Computed values

Task: estimate the AM05 result for the point defect Na_Sn in cubic intermetallic MnCo2Sn in Fm-3m (sublattice concentration 1/8) (remark: doubtful: it includes the strain energy of another functional's geometry).
Answer: substitutional energy 3.9 eV

Task: estimate the DFT-PBEsol result for a (110)-oriented wurtzite-stannite Ag2ZnGeS4 surface (10.2-Å-thick slab).
Answer: theoretical energy band gap 1.4 eV
When bulk Ag2ZnGeS4 (tetragonal, I-42m) is measured, the band gap is 2.5 eV.

Task: estimate the DFT-PBEsol result for a (11-20) film of MgSc2Au4In (about 12 Å thick ({110} on the underlying cubic axes)).
Answer: WF 4.1 eV

Task: estimate the DFT (r2SCAN) result for the point defect Ag_Pd (next to 3 Ga, 4 Pd, 3 Sc and 1 Zr) in hexagonal intermetallic ScZrPd4Ga2 in P-6m2 (sublattice concentration 1/16).
Answer: density of states within about 0.4 eV of the Fermi energy 0.529 states/eV per atom

Task: estimate the hybrid DFT (HSE06) result for the point defect P_As (4-fold site) in orthorhombic LaIrRhAs2 (lanthanum iridium rhodium arsenide) in Cmme (sublattice concentration 1/12).
Answer: density of states within about 0.4 eV of the Fermi energy 0.419 states/eV per atom

Task: estimate the DFT-PBEsol result for the point defect V_N^{0} (next to 2 Mg, 2 Sc and 1 Sn) in orthorhombic MgSc2SnN4 (magnesium scandium tin nitride) in Pmm2 (32 atoms/cell) (remark: doubtful).
Answer: net μ_spin per cell 0.108 Bohr magnetons and maximum local spin moment 0.004 Bohr magnetons

Q: What does hybrid DFT (HSE06) give for the (101) surface of Nb2Cu in I4/mcm (3.8 Å film)?
A: The theoretical energy band gap is 0.0 eV.

Task: estimate the DFT (r2SCAN) result for a (101)-oriented tetragonal intermetallic Pt2Ni3 surface in I4/mmm (7.9-Å-thick slab).
Answer: density of states within about 0.2 eV of the Fermi energy 0.979 states/eV per atom, spin polarization near the Fermi level -52.24 % and maximum local spin moment 1.048 Bohr magnetons